| Formula | Method | Remark | Adsorbate Mo–N bond length [Å] | Adsorbate N–H bond length [Å] | Adsorbate Mo–O bond length [Å] |
|---|---|---|---|---|---|
| MoO(HCl)(NH2)Cl adsorbed on Mo/N-terminated β-Mo2N(001) | rev-vdW-DF2 | some starts fell apart, so it may be short-lived | 2.14 | 1.02 | 1.83 |